compound	space group	method	calculated band gap [eV]
InGa2P3	I-4m2	DFT-PBE	0.96